First-principles data

PBEsol on r2SCAN geometries gives slip by 1/6[11-2] on (111) in C [Fd-3m] (in the glide set, with 10×10²⁰ free electrons per cm³) (remark: not checked against measurements) a unstable stacking fault energy (relaxed only along the normal) of 4998 mJ/m² and a fault energy after the whole slip (relaxed only along the normal) of 294 mJ/m².
LDA on r2SCAN geometries predicts that glide on (11$\bar{2}$2) with slip vector 1/3[$\bar{1}$$\bar{1}$23] in silicon carbide [P6$_3$mc, hexagonal] (d = 0.99 Å between the atomic planes on either side of the cut) (remark: not checked against measurements) has a unstable stacking fault energy (also relaxed sideways) of 5029 mJ/m².
HSE06 on r2SCAN geometries predicts that glide on (111) with slip vector 1/2[1$\bar{1}$0] in gallium phosphide [F$\bar{4}$3m, cubic] (shuffle set, p = 2×10²⁰ cm⁻³) (remark: not checked against measurements) has a unstable stacking fault energy (relaxed only along the normal) of 1572 mJ/m².
PBEsol on r2SCAN geometries gives slip by 1/3[11-20] on (0001) in Al2O3 [R-3c] (between atomic planes 0.48 Å apart) (remark: not checked against measurements; the true top may lie between two points) a unstable stacking fault energy (also relaxed sideways) of 2419 mJ/m².
RPBE on r2SCAN geometries predicts that glide on (0001) with slip vector 1/3[11$\bar{2}$0] in AuSn [P6$_3$/mmc, hexagonal] (d = 1.40 Å between the atomic planes on either side of the cut) (remark: not checked against measurements) has a unstable stacking fault energy (relaxed only along the normal) of 434 mJ/m².
LDA on r2SCAN geometries gives glide on (110) with slip vector 1/2[1$\bar{1}$0] in titanium nitride [Fm$\bar{3}$m, cubic] (ε$_∥$ = +2% (biaxial, in-plane, tension positive)) (remark: not checked against measurements) a unstable stacking fault energy (relaxed only along the normal) of 1536 mJ/m².
r²SCAN gives slip by 1/3[11-20] on (0001) in V2AlC [P63/mmc] (between atomic planes 2.16 Å apart) (remark: not checked against measurements; this method probably overstates the magnetism) a unstable stacking fault energy (also relaxed sideways) of 1079 mJ/m² and a fraction of the slip at the energy's maximum (also relaxed sideways) of 0.44.
PBEsol on r2SCAN geometries gives slip by 1/6[11-2] on (111) in ZnTe [F-43m] (in the glide set, with 10×10²⁰ free electrons per cm³) (remark: not checked against measurements) a unstable stacking fault energy (relaxed only along the normal) of 646 mJ/m² and a fault energy after the whole slip (relaxed only along the normal) of 24.8 mJ/m².
PBEsol on r2SCAN geometries gives glide on (111) with slip vector 1/6[11$\bar{2}$] in boron arsenide [F$\bar{4}$3m, cubic] (glide set, p = 2×10²⁰ cm⁻³) (remark: not checked against measurements) a unstable stacking fault energy (relaxed only along the normal) of 2303 mJ/m² and a fault energy after the whole slip (relaxed only along the normal) of 28.1 mJ/m².
RPBE on r2SCAN geometries predicts that [010](101) slip in titanium disilicide [Fddd, orthorhombic] (interplanar spacing at the slip plane 1.04 Å, lattice parameters b < a < c) (remark: not checked against measurements) has a unstable stacking fault energy (relaxed only along the normal) of 2432 mJ/m².
PBEsol on r2SCAN geometries gives glide on (110) with slip vector 1/2[1$\bar{1}$0] in gallium antimonide [F$\bar{4}$3m, cubic] (remark: not checked against measurements) a unstable stacking fault energy (also relaxed sideways) of 866 mJ/m².
r²SCAN gives glide on (001) with slip vector 1/2[110] in scandium trialuminide [Pm$\bar{3}$m, cubic] (d = 2.04 Å between the atomic planes on either side of the cut) (remark: not checked against measurements) a unstable stacking fault energy (relaxed only along the normal) of 1143 mJ/m², a fraction of the slip at the energy's maximum (relaxed only along the normal) of 0.5, a greatest restoring stress (relaxed only along the normal) of 12.66 GPa and a fault energy after the whole slip (relaxed only along the normal) of 367 mJ/m².
r²SCAN predicts that glide on (111) with slip vector 1/6[11$\bar{2}$] in silicon [Fd$\bar{3}$m, cubic] (glide set, n = 2×10²⁰ cm⁻³) (remark: not checked against measurements) has a unstable stacking fault energy (relaxed only along the normal) of 1925 mJ/m², a fraction of the slip at the energy's maximum (relaxed only along the normal) of 0.5, a greatest restoring stress (relaxed only along the normal) of 29.08 GPa and a fault energy after the whole slip (relaxed only along the normal) of 56.4 mJ/m².
RPBE on r2SCAN geometries predicts that glide on (111) with slip vector 1/6[11$\bar{2}$] in rhodium [Fm$\bar{3}$m, cubic] (ε$_{xx}$ = ε$_{yy}$ = −2%, with x and y in the plane) (remark: not checked against measurements) has a unstable stacking fault energy (relaxed only along the normal) of 436 mJ/m² and a fault energy after the whole slip (relaxed only along the normal) of 208 mJ/m².
r²SCAN gives [001](010) slip in iridium monosilicide [Pnma, orthorhombic] (interplanar spacing at the slip plane 1.63 Å, lattice parameters b < a < c) (remark: not checked against measurements) a unstable stacking fault energy (relaxed only along the normal) of 1593 mJ/m², a fraction of the slip at the energy's maximum (relaxed only along the normal) of 0.31 and a greatest restoring stress (relaxed only along the normal) of 19.35 GPa.
PBEsol on r2SCAN geometries predicts that glide on (10$\bar{1}$0) with slip vector 1/3[$\bar{1}$2$\bar{1}$0] in zinc oxide [P6$_3$mc, hexagonal] (narrowly spaced planes, interplanar spacing 0.93 Å) (remark: not checked against measurements) has a unstable stacking fault energy (also relaxed sideways) of 1444 mJ/m².